Relaxed structures from a DFT study of these cases:
- a 2-atom Al cluster on TiN(111), with a full layer of F in the places of the next N
- a single Al adatom on TiN(111), with a full layer of F in the places of the next N
- a 3-atom Al cluster on TiN(111), with a full layer of F in the places of the next N
- a 4-atom Al cluster on TiN(111), with a full layer of F in the places of the next N
- a 5-atom Al cluster on TiN(111), with a full layer of F in the places of the next N
- a 6-atom Al cluster on TiN(111), with a full layer of F in the places of the next N

They can include metastable forms and reference structures, such as a clean host or a free molecule. Learned potentials proposed many of the starting structures, and made any amorphous part.

A slab (Al4F12N36O12Ti48), relaxed in r2SCAN+rVV10 with the first 48 atoms held:
112
Lattice="10.3475 0 0 -5.1737 8.9612 0 0 0 27.9" pbc="T T F"
O 1.725 0 2
O 6.898 0 2
O -0.862 1.494 2
O 4.311 1.494 2
O 1.725 2.987 2
O 6.898 2.987 2
O -0.862 4.481 2
O 4.311 4.481 2
O -3.449 5.974 2
O 1.725 5.974 2
O -0.862 7.468 2
O 4.311 7.468 2
Ti 3.449 0 2.95
Ti 8.623 0 2.95
Ti 0.862 1.494 2.95
Ti 6.036 1.494 2.95
Ti -1.725 2.987 2.95
Ti 3.449 2.987 2.95
Ti 0.862 4.481 2.95
Ti 6.036 4.481 2.95
Ti -1.725 5.974 2.95
Ti 3.449 5.974 2.95
Ti -4.312 7.468 2.95
Ti 0.862 7.468 2.95
N 0 0 4.17
N 5.174 0 4.17
N 2.587 1.494 4.17
N 7.761 1.494 4.17
N 0 2.987 4.17
N 5.174 2.987 4.17
N -2.587 4.481 4.17
N 2.587 4.481 4.17
N 0 5.974 4.17
N 5.174 5.974 4.17
N -2.587 7.468 4.17
N 2.587 7.468 4.17
Ti 1.725 0 5.389
Ti 6.898 0 5.389
Ti -0.862 1.494 5.389
Ti 4.311 1.494 5.389
Ti 1.725 2.987 5.389
Ti 6.898 2.987 5.389
Ti -0.862 4.481 5.389
Ti 4.311 4.481 5.389
Ti -3.449 5.974 5.389
Ti 1.725 5.974 5.389
Ti -0.862 7.468 5.389
Ti 4.311 7.468 5.389
N 3.453 0.003 6.625
N 8.622 0.001 6.623
N 0.859 1.494 6.623
N 6.039 1.499 6.627
N 3.451 2.987 6.624
N 8.616 2.986 6.625
N 0.857 4.479 6.623
N 6.038 4.475 6.626
N -1.725 5.974 6.621
N 3.452 5.971 6.624
N 0.862 7.473 6.625
N 6.035 7.463 6.625
Ti 5.177 0.01 7.871
Ti 2.587 1.501 7.867
Ti 7.766 1.484 7.878
Ti -0.007 2.985 7.861
Ti 5.165 2.986 7.878
Ti -2.585 4.488 7.875
Ti 2.584 4.472 7.867
Ti -0.007 5.978 7.867
Ti 5.177 5.966 7.87
Ti -2.58 7.464 7.864
Ti 2.592 7.47 7.864
Ti 5.167 8.957 7.869
N 6.894 0.011 9.092
N 4.324 1.497 9.091
N 9.479 1.491 9.083
N 1.731 2.985 9.07
N 6.9 2.988 9.069
N -0.87 4.475 9.083
N 4.322 4.477 9.092
N 1.722 5.974 9.064
N 6.896 5.965 9.079
N -0.867 7.465 9.073
N 4.307 7.475 9.076
N -3.451 8.96 9.073
Ti 3.454 0.003 10.163
Ti 8.607 0.016 10.22
Ti 0.856 1.499 10.16
Ti 3.472 2.984 10.211
Ti 8.612 2.977 10.216
Ti 0.861 4.474 10.154
Ti 6.053 4.47 10.245
Ti -1.746 5.954 10.202
Ti 3.444 5.976 10.158
Ti 0.858 7.469 10.162
Ti 6.035 7.453 10.166
Ti 6.053 1.523 10.255
F 2.548 1.466 11.398
F 0.165 2.994 11.422
F 2.55 4.508 11.394
F 0.024 5.98 11.405
F 5.071 6.113 11.402
F 2.57 7.419 11.395
F -2.582 7.512 11.41
F -0.082 8.817 11.401
F -5.129 8.947 11.394
Al 7.588 4.252 12.435
Al 7.632 1.672 12.522
Al 5.367 2.965 12.521
F 8.315 0.418 13.404
F 4.001 3.01 13.478
F -1.666 4.969 13.702
Al -0.894 3.348 14.282

A slab (Al4F12N36O12Ti48, net moment 2 μB), relaxed in RPBE with the first 48 atoms held:
112
Lattice="10.3475 0 0 -5.1737 8.9612 0 0 0 27.9" pbc="T T F"
O 1.725 0 2
O 6.898 0 2
O -0.862 1.494 2
O 4.311 1.494 2
O 1.725 2.987 2
O 6.898 2.987 2
O -0.862 4.481 2
O 4.311 4.481 2
O -3.449 5.974 2
O 1.725 5.974 2
O -0.862 7.468 2
O 4.311 7.468 2
Ti 3.449 0 2.95
Ti 8.623 0 2.95
Ti 0.862 1.494 2.95
Ti 6.036 1.494 2.95
Ti -1.725 2.987 2.95
Ti 3.449 2.987 2.95
Ti 0.862 4.481 2.95
Ti 6.036 4.481 2.95
Ti -1.725 5.974 2.95
Ti 3.449 5.974 2.95
Ti -4.312 7.468 2.95
Ti 0.862 7.468 2.95
N 0 0 4.17
N 5.174 0 4.17
N 2.587 1.494 4.17
N 7.761 1.494 4.17
N 0 2.987 4.17
N 5.174 2.987 4.17
N -2.587 4.481 4.17
N 2.587 4.481 4.17
N 0 5.974 4.17
N 5.174 5.974 4.17
N -2.587 7.468 4.17
N 2.587 7.468 4.17
Ti 1.725 0 5.389
Ti 6.898 0 5.389
Ti -0.862 1.494 5.389
Ti 4.311 1.494 5.389
Ti 1.725 2.987 5.389
Ti 6.898 2.987 5.389
Ti -0.862 4.481 5.389
Ti 4.311 4.481 5.389
Ti -3.449 5.974 5.389
Ti 1.725 5.974 5.389
Ti -0.862 7.468 5.389
Ti 4.311 7.468 5.389
N 3.45 0 6.66
N 8.624 0 6.659
N 0.862 1.493 6.659
N 6.036 1.494 6.658
N -1.724 2.987 6.661
N 3.45 2.987 6.659
N 0.863 4.481 6.658
N 6.036 4.48 6.659
N -1.723 5.974 6.659
N 3.45 5.974 6.661
N -4.311 7.468 6.658
N 0.863 7.467 6.659
Ti 5.178 0.001 7.925
Ti 2.587 1.495 7.923
Ti 7.759 1.492 7.925
Ti 0.004 2.989 7.923
Ti 5.176 2.985 7.924
Ti -2.587 4.482 7.925
Ti 2.585 4.479 7.925
Ti 0.002 5.973 7.925
Ti 5.178 5.976 7.925
Ti -2.589 7.466 7.923
Ti 2.587 7.469 7.923
Ti -5.172 8.959 7.926
N 1.725 2.988 9.15
N 6.9 0 9.151
N -0.86 1.492 9.166
N 4.315 1.494 9.161
N 6.898 2.986 9.159
N -0.859 4.481 9.161
N 4.314 4.479 9.166
N -3.449 5.975 9.151
N 1.724 5.973 9.16
N -0.86 7.467 9.165
N 4.315 7.469 9.162
N -3.45 8.96 9.159
Ti 3.446 0.004 10.267
Ti 0.874 1.5 10.268
Ti 6.043 1.487 10.268
Ti -1.726 2.99 10.267
Ti 3.44 2.982 10.267
Ti 0.868 4.474 10.268
Ti 6.047 4.487 10.267
Ti -1.734 5.971 10.267
Ti 3.448 5.979 10.269
Ti -4.305 7.46 10.271
Ti 0.875 7.474 10.268
Ti 3.44 8.955 10.271
F 0.005 0.001 11.563
F 5.173 0 11.575
F 2.591 1.491 11.584
F 7.769 1.497 11.586
F 0 2.989 11.58
F 5.174 2.987 11.564
F -2.583 4.478 11.582
F 2.591 4.481 11.578
F 0.001 5.974 11.565
F 5.174 5.969 11.576
F -2.581 7.468 11.579
F 2.587 7.464 11.587
Al -0.597 1.113 15.676
Al -3.965 8.225 15.737
Al 5.342 5.892 16.126
Al 3.543 7.745 16.11

A slab (Al4F12N36O12Ti48, net moment 1.9 μB), relaxed in PBEsol with the first 48 atoms held:
112
Lattice="10.3475 0 0 -5.1737 8.9612 0 0 0 27.9" pbc="T T F"
O 1.725 0 2
O 6.898 0 2
O -0.862 1.494 2
O 4.311 1.494 2
O 1.725 2.987 2
O 6.898 2.987 2
O -0.862 4.481 2
O 4.311 4.481 2
O -3.449 5.974 2
O 1.725 5.974 2
O -0.862 7.468 2
O 4.311 7.468 2
Ti 3.449 0 2.95
Ti 8.623 0 2.95
Ti 0.862 1.494 2.95
Ti 6.036 1.494 2.95
Ti -1.725 2.987 2.95
Ti 3.449 2.987 2.95
Ti 0.862 4.481 2.95
Ti 6.036 4.481 2.95
Ti -1.725 5.974 2.95
Ti 3.449 5.974 2.95
Ti -4.312 7.468 2.95
Ti 0.862 7.468 2.95
N 0 0 4.17
N 5.174 0 4.17
N 2.587 1.494 4.17
N 7.761 1.494 4.17
N 0 2.987 4.17
N 5.174 2.987 4.17
N -2.587 4.481 4.17
N 2.587 4.481 4.17
N 0 5.974 4.17
N 5.174 5.974 4.17
N -2.587 7.468 4.17
N 2.587 7.468 4.17
Ti 1.725 0 5.389
Ti 6.898 0 5.389
Ti -0.862 1.494 5.389
Ti 4.311 1.494 5.389
Ti 1.725 2.987 5.389
Ti 6.898 2.987 5.389
Ti -0.862 4.481 5.389
Ti 4.311 4.481 5.389
Ti -3.449 5.974 5.389
Ti 1.725 5.974 5.389
Ti -0.862 7.468 5.389
Ti 4.311 7.468 5.389
N 3.449 -0.001 6.613
N 8.624 0 6.613
N 0.861 1.493 6.612
N 6.036 1.494 6.611
N -1.725 2.987 6.613
N 3.449 2.987 6.612
N 0.862 4.481 6.611
N 6.035 4.481 6.612
N -1.724 5.975 6.613
N 3.45 5.974 6.613
N -4.312 7.468 6.612
N 0.862 7.468 6.612
Ti 2.585 1.494 7.85
Ti 7.758 1.493 7.849
Ti 0.002 2.989 7.847
Ti 5.175 2.986 7.847
Ti 0.001 5.973 7.849
Ti -2.59 7.467 7.85
Ti 2.587 7.469 7.849
Ti 5.176 0.001 7.85
Ti -2.588 4.482 7.851
Ti 2.584 4.48 7.851
Ti 5.176 5.977 7.851
Ti -5.173 8.959 7.853
N 6.898 0.001 9.045
N 4.312 1.494 9.05
N 1.724 2.988 9.044
N 6.897 2.986 9.048
N -3.451 5.976 9.048
N 1.723 5.973 9.05
N -0.862 1.493 9.056
N -0.861 4.482 9.05
N 4.312 4.481 9.055
N -0.862 7.467 9.056
N 4.314 7.469 9.054
N -3.452 8.96 9.052
Ti 3.445 0.005 10.125
Ti 0.87 1.499 10.124
Ti 6.038 1.492 10.122
Ti -1.727 2.991 10.123
Ti 3.443 2.983 10.123
Ti 0.864 4.477 10.124
Ti 6.043 4.482 10.124
Ti -1.732 5.971 10.126
Ti 3.445 5.98 10.126
Ti -4.307 7.464 10.135
Ti 0.871 7.471 10.124
Ti 3.44 8.956 10.127
F -0.005 0.013 11.373
F 5.174 0.001 11.376
F 2.588 1.498 11.385
F 7.759 1.497 11.378
F -0.002 2.987 11.383
F 5.174 2.986 11.374
F 2.586 4.479 11.378
F 7.761 4.477 11.389
F 0.001 5.974 11.372
F 5.17 5.962 11.377
F -2.576 7.47 11.383
F 2.583 7.467 11.389
Al 0.22 0.612 14.822
Al -3.17 7.745 14.836
Al 6.122 5.418 14.876
Al 4.34 7.247 14.954

A slab (Al4F12N36O12Ti48, net moment 0.6 μB), relaxed in RPBE with the first 48 atoms held:
112
Lattice="10.3475 0 0 -5.1737 8.9612 0 0 0 27.9" pbc="T T F"
O 1.725 0 2
O 6.898 0 2
O -0.862 1.494 2
O 4.311 1.494 2
O 1.725 2.987 2
O 6.898 2.987 2
O -0.862 4.481 2
O 4.311 4.481 2
O -3.449 5.974 2
O 1.725 5.974 2
O -0.862 7.468 2
O 4.311 7.468 2
Ti 3.449 0 2.95
Ti 8.623 0 2.95
Ti 0.862 1.494 2.95
Ti 6.036 1.494 2.95
Ti -1.725 2.987 2.95
Ti 3.449 2.987 2.95
Ti 0.862 4.481 2.95
Ti 6.036 4.481 2.95
Ti -1.725 5.974 2.95
Ti 3.449 5.974 2.95
Ti -4.312 7.468 2.95
Ti 0.862 7.468 2.95
N 0 0 4.17
N 5.174 0 4.17
N 2.587 1.494 4.17
N 7.761 1.494 4.17
N 0 2.987 4.17
N 5.174 2.987 4.17
N -2.587 4.481 4.17
N 2.587 4.481 4.17
N 0 5.974 4.17
N 5.174 5.974 4.17
N -2.587 7.468 4.17
N 2.587 7.468 4.17
Ti 1.725 0 5.389
Ti 6.898 0 5.389
Ti -0.862 1.494 5.389
Ti 4.311 1.494 5.389
Ti 1.725 2.987 5.389
Ti 6.898 2.987 5.389
Ti -0.862 4.481 5.389
Ti 4.311 4.481 5.389
Ti -3.449 5.974 5.389
Ti 1.725 5.974 5.389
Ti -0.862 7.468 5.389
Ti 4.311 7.468 5.389
N 8.62 0.002 6.658
N 0.863 1.495 6.665
N 6.04 1.494 6.658
N 3.448 2.988 6.659
N 8.622 2.985 6.657
N 0.863 4.48 6.658
N 6.035 4.481 6.665
N -1.727 5.978 6.658
N 3.448 5.972 6.657
N -4.308 7.466 6.657
N 0.863 7.467 6.665
N -1.726 8.959 6.657
Ti 5.166 0.008 7.912
Ti 2.597 1.489 7.926
Ti 7.766 1.498 7.932
Ti -0.009 2.994 7.926
Ti 5.171 2.977 7.922
Ti -2.576 4.478 7.912
Ti 2.588 4.482 7.915
Ti -0.006 5.966 7.922
Ti 5.165 5.979 7.925
Ti -2.587 7.474 7.932
Ti 2.596 7.463 7.925
Ti 5.168 8.951 7.908
N 4.311 1.493 9.116
N -0.863 4.48 9.115
N 4.313 7.47 9.108
N 6.924 0.004 9.186
N 9.477 1.496 9.172
N 1.719 2.978 9.184
N 6.903 2.979 9.169
N 4.302 4.483 9.172
N -3.458 5.999 9.186
N 1.732 5.967 9.17
N -0.871 7.468 9.17
N -3.444 8.955 9.172
Ti 3.476 0.036 10.272
Ti 0.855 1.48 10.274
Ti 5.988 1.495 10.27
Ti -1.708 3.03 10.272
Ti 3.481 2.955 10.27
Ti 0.819 4.494 10.269
Ti 6.037 4.469 10.266
Ti -1.699 5.932 10.271
Ti 3.475 6.02 10.275
Ti 0.854 7.461 10.266
Ti 5.982 7.488 10.29
Ti 3.492 8.924 10.288
F 7.772 1.486 11.532
F 2.587 4.481 11.526
F -2.596 7.471 11.533
F 2.561 1.49 11.597
F 0.01 2.965 11.594
F 5.182 2.994 11.605
F 7.748 4.483 11.602
F 0.002 5.984 11.604
F 5.187 5.969 11.598
F 2.579 7.478 11.601
F 0.008 8.951 11.597
F 5.171 8.949 12.082
Al 5.175 8.931 13.964
Al -3.665 7.307 15.333
Al 8.919 1.529 15.46
Al -5.045 8.928 16.728

A slab (Al4F12N36O12Ti48, net moment 0.4 μB), relaxed in PBEsol with the first 48 atoms held:
112
Lattice="10.3475 0 0 -5.1737 8.9612 0 0 0 27.9" pbc="T T F"
O 1.725 0 2
O 6.898 0 2
O -0.862 1.494 2
O 4.311 1.494 2
O 1.725 2.987 2
O 6.898 2.987 2
O -0.862 4.481 2
O 4.311 4.481 2
O -3.449 5.974 2
O 1.725 5.974 2
O -0.862 7.468 2
O 4.311 7.468 2
Ti 3.449 0 2.95
Ti 8.623 0 2.95
Ti 0.862 1.494 2.95
Ti 6.036 1.494 2.95
Ti -1.725 2.987 2.95
Ti 3.449 2.987 2.95
Ti 0.862 4.481 2.95
Ti 6.036 4.481 2.95
Ti -1.725 5.974 2.95
Ti 3.449 5.974 2.95
Ti -4.312 7.468 2.95
Ti 0.862 7.468 2.95
N 0 0 4.17
N 5.174 0 4.17
N 2.587 1.494 4.17
N 7.761 1.494 4.17
N 0 2.987 4.17
N 5.174 2.987 4.17
N -2.587 4.481 4.17
N 2.587 4.481 4.17
N 0 5.974 4.17
N 5.174 5.974 4.17
N -2.587 7.468 4.17
N 2.587 7.468 4.17
Ti 1.725 0 5.389
Ti 6.898 0 5.389
Ti -0.862 1.494 5.389
Ti 4.311 1.494 5.389
Ti 1.725 2.987 5.389
Ti 6.898 2.987 5.389
Ti -0.862 4.481 5.389
Ti 4.311 4.481 5.389
Ti -3.449 5.974 5.389
Ti 1.725 5.974 5.389
Ti -0.862 7.468 5.389
Ti 4.311 7.468 5.389
N 3.451 0 6.612
N 8.623 0 6.613
N 0.862 1.493 6.615
N 6.038 1.495 6.612
N -1.726 2.989 6.612
N 3.449 2.986 6.612
N 0.862 4.48 6.612
N 6.035 4.481 6.614
N -1.725 5.976 6.612
N 3.448 5.972 6.613
N -4.311 7.468 6.613
N 0.864 7.467 6.614
Ti 5.177 0.002 7.847
Ti 2.589 1.489 7.85
Ti -0.006 2.987 7.85
Ti 5.172 2.985 7.848
Ti -2.587 4.484 7.847
Ti 2.585 4.477 7.849
Ti -0.001 5.972 7.849
Ti 2.594 7.466 7.85
Ti 5.172 8.958 7.849
Ti 7.765 1.496 7.85
Ti 5.168 5.979 7.851
Ti -2.587 7.472 7.85
N 4.31 1.493 9.043
N -0.862 4.48 9.044
N 6.902 0.001 9.051
N 9.485 1.49 9.063
N 1.724 2.985 9.051
N 6.9 2.985 9.053
N 4.31 4.481 9.053
N -3.45 5.978 9.051
N 1.726 5.973 9.053
N -0.864 7.468 9.053
N 4.314 7.471 9.056
N -3.452 8.96 9.064
Ti 3.456 0.007 10.126
Ti 0.876 1.518 10.116
Ti 6.023 1.495 10.124
Ti -1.722 2.997 10.126
Ti 3.456 2.983 10.126
Ti 0.856 4.484 10.126
Ti 6.037 4.476 10.126
Ti -1.717 5.964 10.125
Ti 3.451 5.979 10.126
Ti 6.044 7.442 10.118
Ti 0.859 7.466 10.127
Ti 3.423 8.955 10.116
F 5.172 -0.001 11.386
F 2.573 1.49 11.393
F 7.761 1.49 11.377
F 0.004 2.975 11.393
F 5.175 2.987 11.387
F 2.587 4.482 11.371
F 7.76 4.48 11.388
F -0.001 5.975 11.387
F 5.176 5.977 11.392
F -2.588 7.468 11.379
F 2.592 7.475 11.395
F 5.176 8.952 11.65
Al 5.138 8.889 13.548
Al 8.696 1.33 14.943
Al -3.634 7.424 14.925
Al 5.147 8.883 16.265

A slab (Al5F12N36O12Ti48, net moment 1 μB), relaxed in r2SCAN+rVV10 with the first 48 atoms held:
113
Lattice="10.3475 0 0 -5.1737 8.9612 0 0 0 27.9" pbc="T T F"
O 1.725 0 2
O 6.898 0 2
O -0.862 1.494 2
O 4.311 1.494 2
O 1.725 2.987 2
O 6.898 2.987 2
O -0.862 4.481 2
O 4.311 4.481 2
O -3.449 5.974 2
O 1.725 5.974 2
O -0.862 7.468 2
O 4.311 7.468 2
Ti 3.449 0 2.95
Ti 8.623 0 2.95
Ti 0.862 1.494 2.95
Ti 6.036 1.494 2.95
Ti -1.725 2.987 2.95
Ti 3.449 2.987 2.95
Ti 0.862 4.481 2.95
Ti 6.036 4.481 2.95
Ti -1.725 5.974 2.95
Ti 3.449 5.974 2.95
Ti -4.312 7.468 2.95
Ti 0.862 7.468 2.95
N 0 0 4.17
N 5.174 0 4.17
N 2.587 1.494 4.17
N 7.761 1.494 4.17
N 0 2.987 4.17
N 5.174 2.987 4.17
N -2.587 4.481 4.17
N 2.587 4.481 4.17
N 0 5.974 4.17
N 5.174 5.974 4.17
N -2.587 7.468 4.17
N 2.587 7.468 4.17
Ti 1.725 0 5.389
Ti 6.898 0 5.389
Ti -0.862 1.494 5.389
Ti 4.311 1.494 5.389
Ti 1.725 2.987 5.389
Ti 6.898 2.987 5.389
Ti -0.862 4.481 5.389
Ti 4.311 4.481 5.389
Ti -3.449 5.974 5.389
Ti 1.725 5.974 5.389
Ti -0.862 7.468 5.389
Ti 4.311 7.468 5.389
N 3.449 0 6.624
N 8.623 0 6.625
N 0.862 1.494 6.625
N 6.036 1.493 6.625
N -1.724 2.987 6.624
N 3.449 2.987 6.625
N 0.863 4.48 6.625
N 6.036 4.481 6.624
N -1.724 5.974 6.625
N 3.449 5.974 6.624
N -4.311 7.468 6.624
N 0.862 7.468 6.624
Ti 0 0 7.875
Ti 5.173 0 7.875
Ti 2.587 1.492 7.873
Ti 7.761 1.494 7.873
Ti -0.001 2.987 7.874
Ti 5.174 2.987 7.873
Ti -2.587 4.48 7.875
Ti 2.587 4.481 7.875
Ti 0 5.974 7.873
Ti 5.173 5.974 7.872
Ti -2.586 7.468 7.874
Ti 2.587 7.467 7.874
N 1.724 0 9.081
N 6.897 0 9.084
N 4.311 1.493 9.082
N 9.483 1.494 9.08
N 1.724 2.986 9.084
N 6.9 2.989 9.08
N -0.862 4.479 9.081
N 4.312 4.481 9.081
N -3.448 5.976 9.082
N 1.727 5.971 9.08
N -0.862 7.469 9.081
N 4.309 7.467 9.08
Ti 3.448 0.001 10.168
Ti 8.624 0 10.171
Ti 0.857 1.491 10.17
Ti 6.039 1.498 10.166
Ti -1.724 2.986 10.17
Ti 3.449 2.989 10.167
Ti 0.862 4.482 10.171
Ti 6.036 4.483 10.166
Ti -1.719 5.973 10.167
Ti 3.45 5.974 10.172
Ti 0.865 7.46 10.167
Ti 6.03 7.469 10.167
F 2.58 1.498 11.412
F 7.761 1.494 11.425
F -0.001 2.988 11.42
F 5.175 2.996 11.43
F -2.588 4.483 11.42
F 2.59 4.479 11.423
F -0.001 5.972 11.428
F 5.177 5.972 11.424
F -2.594 7.462 11.427
F 2.588 7.468 11.421
F 0.009 8.957 11.399
F 5.173 8.958 11.425
Al 4.765 3.068 14.504
Al -2.911 7.732 14.488
Al 3.315 1.035 14.742
Al 6.078 0.861 14.756
Al -0.345 7.687 14.761

A slab (Al5F12N36O12Ti48, net moment 1 μB), relaxed in r2SCAN+rVV10 with the first 48 atoms held:
113
Lattice="10.3475 0 0 -5.1737 8.9612 0 0 0 27.9" pbc="T T F"
O 1.725 0 2
O 6.898 0 2
O -0.862 1.494 2
O 4.311 1.494 2
O 1.725 2.987 2
O 6.898 2.987 2
O -0.862 4.481 2
O 4.311 4.481 2
O -3.449 5.974 2
O 1.725 5.974 2
O -0.862 7.468 2
O 4.311 7.468 2
Ti 3.449 0 2.95
Ti 8.623 0 2.95
Ti 0.862 1.494 2.95
Ti 6.036 1.494 2.95
Ti -1.725 2.987 2.95
Ti 3.449 2.987 2.95
Ti 0.862 4.481 2.95
Ti 6.036 4.481 2.95
Ti -1.725 5.974 2.95
Ti 3.449 5.974 2.95
Ti -4.312 7.468 2.95
Ti 0.862 7.468 2.95
N 0 0 4.17
N 5.174 0 4.17
N 2.587 1.494 4.17
N 7.761 1.494 4.17
N 0 2.987 4.17
N 5.174 2.987 4.17
N -2.587 4.481 4.17
N 2.587 4.481 4.17
N 0 5.974 4.17
N 5.174 5.974 4.17
N -2.587 7.468 4.17
N 2.587 7.468 4.17
Ti 1.725 0 5.389
Ti 6.898 0 5.389
Ti -0.862 1.494 5.389
Ti 4.311 1.494 5.389
Ti 1.725 2.987 5.389
Ti 6.898 2.987 5.389
Ti -0.862 4.481 5.389
Ti 4.311 4.481 5.389
Ti -3.449 5.974 5.389
Ti 1.725 5.974 5.389
Ti -0.862 7.468 5.389
Ti 4.311 7.468 5.389
N 8.621 0.002 6.623
N 0.863 1.494 6.629
N 6.038 1.494 6.624
N 3.448 2.989 6.623
N 8.622 2.986 6.623
N 0.864 4.481 6.624
N 6.037 4.481 6.63
N -1.726 5.976 6.624
N 3.448 5.973 6.623
N -4.309 7.468 6.624
N 0.862 7.468 6.63
N -1.726 8.96 6.623
Ti 5.169 0.006 7.874
Ti 2.595 1.494 7.873
Ti 7.763 1.494 7.872
Ti -0.005 2.993 7.875
Ti 5.169 2.982 7.875
Ti -2.579 4.481 7.874
Ti 2.589 4.482 7.872
Ti -0.005 5.969 7.874
Ti 5.169 5.98 7.874
Ti -2.584 7.468 7.874
Ti 2.595 7.468 7.875
Ti 5.168 8.956 7.873
N 6.903 0.006 9.093
N 4.312 1.496 9.056
N 9.479 1.492 9.086
N 1.729 2.991 9.091
N 6.903 2.982 9.091
N -0.863 4.48 9.058
N 4.304 4.481 9.087
N -3.445 5.98 9.094
N 1.727 5.97 9.091
N -0.869 7.468 9.088
N 4.309 7.468 9.056
N -3.445 8.956 9.091
Ti 3.47 0.028 10.171
Ti 0.858 1.492 10.17
Ti 6.005 1.496 10.173
Ti -1.705 3.007 10.172
Ti 3.468 2.965 10.173
Ti 0.833 4.478 10.17
Ti 6.031 4.478 10.168
Ti -1.706 5.951 10.173
Ti 3.463 5.997 10.17
Ti 0.858 7.47 10.168
Ti 6.002 7.471 10.171
Ti 3.469 8.939 10.173
F 0.005 0.009 11.442
F 2.578 1.497 11.426
F 7.76 1.492 11.388
F 0.008 2.98 11.436
F 5.179 2.996 11.438
F 2.586 4.482 11.391
F 7.751 4.473 11.422
F 0.016 5.978 11.446
F 5.172 5.964 11.444
F -2.589 7.476 11.368
F 2.577 7.467 11.431
F 0.009 8.956 11.44
Al -0.026 5.75 14.512
Al 5.341 5.799 14.523
Al -2.518 5.546 14.729
Al -3.73 8.034 14.717
Al -1.254 8.01 14.713

A slab (Al5F12N36O12Ti48), relaxed in r2SCAN+rVV10 with the first 48 atoms held:
113
Lattice="10.3475 0 0 -5.1737 8.9612 0 0 0 27.9" pbc="T T F"
O 1.725 0 2
O 6.898 0 2
O -0.862 1.494 2
O 4.311 1.494 2
O 1.725 2.987 2
O 6.898 2.987 2
O -0.862 4.481 2
O 4.311 4.481 2
O -3.449 5.974 2
O 1.725 5.974 2
O -0.862 7.468 2
O 4.311 7.468 2
Ti 3.449 0 2.95
Ti 8.623 0 2.95
Ti 0.862 1.494 2.95
Ti 6.036 1.494 2.95
Ti -1.725 2.987 2.95
Ti 3.449 2.987 2.95
Ti 0.862 4.481 2.95
Ti 6.036 4.481 2.95
Ti -1.725 5.974 2.95
Ti 3.449 5.974 2.95
Ti -4.312 7.468 2.95
Ti 0.862 7.468 2.95
N 0 0 4.17
N 5.174 0 4.17
N 2.587 1.494 4.17
N 7.761 1.494 4.17
N 0 2.987 4.17
N 5.174 2.987 4.17
N -2.587 4.481 4.17
N 2.587 4.481 4.17
N 0 5.974 4.17
N 5.174 5.974 4.17
N -2.587 7.468 4.17
N 2.587 7.468 4.17
Ti 1.725 0 5.389
Ti 6.898 0 5.389
Ti -0.862 1.494 5.389
Ti 4.311 1.494 5.389
Ti 1.725 2.987 5.389
Ti 6.898 2.987 5.389
Ti -0.862 4.481 5.389
Ti 4.311 4.481 5.389
Ti -3.449 5.974 5.389
Ti 1.725 5.974 5.389
Ti -0.862 7.468 5.389
Ti 4.311 7.468 5.389
N 0.861 1.491 6.627
N 6.036 1.496 6.62
N -1.723 2.986 6.63
N 3.45 2.985 6.624
N 0.86 4.485 6.624
N 6.031 4.477 6.624
N -1.722 5.976 6.625
N 3.448 5.973 6.634
N -4.31 7.469 6.626
N 0.865 7.464 6.626
N -1.727 8.96 6.633
N 3.449 8.959 6.625
Ti 2.576 1.502 7.875
Ti 7.765 1.485 7.867
Ti 0.013 2.991 7.877
Ti 5.165 2.983 7.871
Ti 2.581 4.468 7.865
Ti 7.752 4.49 7.86
Ti -0.001 5.982 7.879
Ti 5.185 5.977 7.876
Ti -2.588 7.462 7.882
Ti 2.593 7.472 7.879
Ti -5.171 8.957 7.866
Ti 0.012 8.957 7.858
N 6.897 0.003 9.027
N 1.73 2.98 9.039
N 6.889 5.978 9.047
N 4.319 1.511 9.076
N 9.493 1.477 9.101
N 6.884 2.966 9.086
N -0.852 4.482 9.081
N 4.312 4.475 9.098
N 1.699 6.008 9.121
N -0.865 7.452 9.109
N 4.308 7.479 9.093
N -3.419 8.956 9.13
Ti -1.766 5.923 10.142
Ti 3.536 0.035 10.187
Ti 0.886 1.528 10.177
Ti 6.057 1.458 10.177
Ti -1.722 2.987 10.164
Ti 3.404 2.989 10.183
Ti 0.898 4.43 10.17
Ti 6.059 4.503 10.168
Ti 3.443 5.974 10.174
Ti 6.011 7.434 10.163
Ti 0.849 7.564 10.23
Ti 3.384 8.959 10.191
F 7.753 1.523 11.449
F -0.012 2.986 11.436
F 5.179 2.964 11.384
F 2.592 4.493 11.448
F -0.025 5.95 11.387
F 5.17 5.966 11.443
F 5.173 8.957 11.386
F 2.603 1.454 11.465
F -2.579 4.467 11.472
F 2.579 7.445 11.463
F -2.585 7.41 11.623
F -0.477 8.504 12.013
Al -1.538 7.684 13.238
Al 7.772 4.253 14.384
Al -0.265 5.469 14.502
Al 6.468 6.518 14.565
Al -1.649 7.37 15.609
